Calculated properties

According to HSE06 with spin–orbit coupling, p-type conduction in ZnSr2Te2F2 (#115) has a Seebeck coefficient α for a doping density of 1e+18/cm³ at room temperature of 506 μV/K, a Seebeck coefficient α for a doping density of 1e+19/cm³ at room temperature of 309 μV/K, a Seebeck coefficient α for a doping density of 1e+20/cm³ at room temperature of 133 μV/K and a Seebeck coefficient α for a doping density of 1e+21/cm³ at room temperature of 99 μV/K. According to r2SCAN with spin–orbit coupling, n-type carriers in SD-Li2PO2N has a Seebeck coefficient α for a doping density of 1e+18/cm³ at room temperature of -425 μV/K, a Seebeck coefficient α for a doping density of 1e+19/cm³ at room temperature of -233 μV/K and a Seebeck coefficient α for a doping density of 1e+20/cm³ at room temperature of -80 μV/K. At the HSE06 with spin–orbit coupling level, n-type carriers in Ga2CuAsTe2 (#119) shows a Seebeck coefficient α for a doping density of 1e+18/cm³ at room temperature of -200 μV/K, a Seebeck coefficient α for a doping density of 1e+19/cm³ at room temperature of -136 μV/K and a Seebeck coefficient α for a doping density of 1e+20/cm³ at room temperature of -90 μV/K. According to HSE06 with spin–orbit coupling, p-type conduction in Y2GeO5 (#14) has a Seebeck coefficient α for a doping density of 1e+18/cm³ at room temperature of 716 μV/K, a Seebeck coefficient α for a doping density of 1e+19/cm³ at room temperature of 518 μV/K, a Seebeck coefficient α for a doping density of 1e+20/cm³ at room temperature of 319 μV/K and a Seebeck coefficient α for a doping density of 1e+21/cm³ at room temperature of 119 μV/K. According to HSE06 with spin–orbit coupling, electrons in Ba2TeSe5 (Cm) has a Seebeck coefficient α for a doping density of 1e+18/cm³ at room temperature of -384 μV/K, a Seebeck coefficient α for a doping density of 1e+19/cm³ at room temperature of -194 μV/K, a Seebeck coefficient α for a doping density of 1e+20/cm³ at room temperature of -73 μV/K and a Seebeck coefficient α for a doping density of 1e+21/cm³ at room temperature of -52 μV/K. According to HSE06 with spin–orbit coupling, p-type conduction in h-BN has a Seebeck coefficient α for a doping density of 1e+18/cm³ at room temperature of 735 μV/K, a Seebeck coefficient α for a doping density of 1e+19/cm³ at room temperature of 537 μV/K, a Seebeck coefficient α for a doping density of 1e+20/cm³ at room temperature of 339 μV/K and a Seebeck coefficient α for a doping density of 1e+21/cm³ at room temperature of 142 μV/K. At the r2SCAN with spin–orbit coupling level, n-type carriers in Ba2Sb2O2Se3 (#12) (remark: The undoped crystal's own electrons and holes change the coefficient by 10 μV/K or more up to 10¹⁸ per cm³ at 900 K, and the second set's often at heavier doping and lower temperature too. Those values hang on the gap, and on giving electrons and holes the same relaxation time. r2SCAN usually makes a gap too narrow. HSE06 gives these bands a gap of 1.39 eV) shows a Seebeck coefficient α for a doping density of 1e+18/cm³ at room temperature of -568 μV/K, a Seebeck coefficient α for a doping density of 1e+19/cm³ at room temperature of -369 μV/K, a Seebeck coefficient α for a doping density of 1e+20/cm³ at room temperature of -172 μV/K and a Seebeck coefficient α for a doping density of 1e+21/cm³ at room temperature of -12 μV/K. At the HSE06 with spin–orbit coupling level, holes in Cs2HgF4 (I4/mmm) shows a Seebeck coefficient α for a doping density of 1e+18/cm³ at room temperature of 573 μV/K, a Seebeck coefficient α for a doping density of 1e+19/cm³ at room temperature of 376 μV/K, a Seebeck coefficient α for a doping density of 1e+20/cm³ at room temperature of 190 μV/K and a Seebeck coefficient α for a doping density of 1e+21/cm³ at room temperature of 123 μV/K. At the r2SCAN with spin–orbit coupling level, p-type conduction in InTe (#166) (remark: The undoped crystal's own electrons and holes change the coefficient by 10 μV/K or more up to 10¹⁸ per cm³ at 600 K and up to 10¹⁹ at 900 K, and the second set's often at heavier doping and lower temperature too. Those values hang on the gap, and on giving electrons and holes the same relaxation time. r2SCAN usually makes a gap too narrow. HSE06 gives these bands a gap of 0.84 eV) shows a Seebeck coefficient α for a doping density of 1e+18/cm³ at room temperature of 351 μV/K, a Seebeck coefficient α for a doping density of 1e+19/cm³ at room temperature of 171 μV/K and a Seebeck coefficient α for a doping density of 1e+20/cm³ at room temperature of 55 μV/K. At the r2SCAN with spin–orbit coupling level, p-type conduction in 3R-MoSeS (remark: The undoped crystal's own electrons and holes change the coefficient by 10 μV/K or more up to 10¹⁸ per cm³ at 900 K, and the second set's often at heavier doping and lower temperature too. Those values hang on the gap, and on giving electrons and holes the same relaxation time. r2SCAN usually makes a gap too narrow. HSE06 gives these bands a gap of 1.33 eV) shows a Seebeck coefficient α for a doping density of 1e+18/cm³ at room temperature of 469 μV/K, a Seebeck coefficient α for a doping density of 1e+19/cm³ at room temperature of 274 μV/K, a Seebeck coefficient α for a doping density of 1e+20/cm³ at room temperature of 106 μV/K and a Seebeck coefficient α for a doping density of 1e+21/cm³ at room temperature of 27 μV/K. According to HSE06 with spin–orbit coupling, p-type conduction in MoNa3O3F3 (#146) (remark: The holes are so heavy that they may hop rather than move in bands, which the calculation assumes) has a Seebeck coefficient α for a doping density of 1e+18/cm³ at room temperature of 815 μV/K, a Seebeck coefficient α for a doping density of 1e+19/cm³ at room temperature of 616 μV/K, a Seebeck coefficient α for a doping density of 1e+20/cm³ at room temperature of 418 μV/K and a Seebeck coefficient α for a doping density of 1e+21/cm³ at room temperature of 217 μV/K. According to hybrid DFT (HSE06), p-type conduction in Bi2SmO4I (#123) has a Seebeck coefficient α for a doping density of 1e+18/cm³ at room temperature of 604 μV/K, a Seebeck coefficient α for a doping density of 1e+19/cm³ at room temperature of 406 μV/K, a Seebeck coefficient α for a doping density of 1e+20/cm³ at room temperature of 209 μV/K and a Seebeck coefficient α for a doping density of 1e+21/cm³ at room temperature of 54 μV/K. At the HSE06 with spin–orbit coupling level, n-type carriers in ordered Mg0.5Zn0.5S (#160) shows a Seebeck coefficient α for a doping density of 1e+18/cm³ at room temperature of -303 μV/K, a Seebeck coefficient α for a doping density of 1e+19/cm³ at room temperature of -128 μV/K and a Seebeck coefficient α for a doping density of 1e+20/cm³ at room temperature of -34 μV/K. According to r2SCAN with spin–orbit coupling, n-type carriers in RhScTe (#216) (remark: The undoped crystal's own electrons and holes change the coefficient by 10 μV/K or more up to 10¹⁹ per cm³ at 900 K, and the second set's often at heavier doping and lower temperature too. Those values hang on the gap, and on giving electrons and holes the same relaxation time. r2SCAN usually makes a gap too narrow. HSE06 gives these bands a gap of 0.91 eV) has a Seebeck coefficient α for a doping density of 1e+18/cm³ at room temperature of -604 μV/K, a Seebeck coefficient α for a doping density of 1e+19/cm³ at room temperature of -406 μV/K, a Seebeck coefficient α for a doping density of 1e+20/cm³ at room temperature of -210 μV/K and a Seebeck coefficient α for a doping density of 1e+21/cm³ at room temperature of -68 μV/K. At the HSE06 with spin–orbit coupling level, n-type carriers in pharmacolite (CaHAsO4·2H2O) shows a Seebeck coefficient α for a doping density of 1e+18/cm³ at room temperature of -408 μV/K, a Seebeck coefficient α for a doping density of 1e+19/cm³ at room temperature of -217 μV/K and a Seebeck coefficient α for a doping density of 1e+20/cm³ at room temperature of -70 μV/K. According to HSE06 with spin–orbit coupling, n-type carriers in Ba4As2S (#122) has a Seebeck coefficient α for a doping density of 1e+18/cm³ at room temperature of -474 μV/K, a Seebeck coefficient α for a doping density of 1e+19/cm³ at room temperature of -281 μV/K, a Seebeck coefficient α for a doping density of 1e+20/cm³ at room temperature of -121 μV/K and a Seebeck coefficient α for a doping density of 1e+21/cm³ at room temperature of -29 μV/K.